Computed values

crystal  space group  case  method  calculated lowest direct band-gap energy E_dir [eV]
CdGeSb2Te5  P3m1  +1% biaxial strain in the (0001) plane  rev-vdW-DF2  0.308